Computed values

With r²SCAN-L, we obtain for TiVRu2 (space group P4/mmm) (remark: doubtful: it includes the strain energy of another functional's geometry) an energy of mixing from VRu and TiRu in the Pm-3m structure of 8.694 meV/atom.